DFT results

According to r2SCAN+SOC, a (0001)-oriented ZrTi6Ge4 surface (space group R-3m) (14.0 Å thick film) has a density of states within about 0.2 eV of the Fermi energy of 1.046 states/eV per atom.

According to EV93, a (0 1 0)-oriented Cr4N surface (space group Fdd2) (9.2 Å thick film) has a density of states within about 0.2 eV of the Fermi energy of 0.971 states/eV per atom.

According to DFT-PBEsol, the (100) surface of CaGa4 (space group I4/mmm) (10.8 Å film) (remark: doubtful) has a density of states within about 0.2 eV of the Fermi energy of 0.348 states/eV per atom.

At the DFT-PBEsol level, the (110) surface of YbPtSb (space group F-43m) (6.9 Å film) shows a density of states within about 0.2 eV of the Fermi energy of 4.726 states/eV per atom.

At the WC level, a (0 1 0)-oriented TaNb2Mo3 surface (space group Amm2) (8.0 Å thick film) shows a density of states within about 0.2 eV of the Fermi energy of 1.011 states/eV per atom.

According to optPBE-vdW, a (1 0 0)-oriented WCo2Ni surface (space group I-4m2) (7.1 Å thick film) has a density of states within about 0.2 eV of the Fermi energy of 1.182 states/eV per atom, a spin polarization near EF of -27.17 % and a maximum spin magnetic moment on a single atom of 1.578 μB.

According to DFT-PBEsol, a (1 0 0)-oriented FePd2Cu surface (space group I4/mmm) (7.8 Å thick film) has a density of states within about 0.2 eV of the Fermi energy of 0.820 states/eV per atom, a spin polarization near EF of -61.99 % and a maximum spin magnetic moment on a single atom of 3.306 μB.

At the DFT-PBEsol level, a (0 0 1)-oriented Mn4GeS8 surface (space group F-43m) (13.9 Å thick film) shows a density of states within about 0.2 eV of the Fermi energy of 0.415 states/eV per atom, a spin polarization near EF of 53.20 % and a maximum spin magnetic moment on a single atom of 1.396 μB.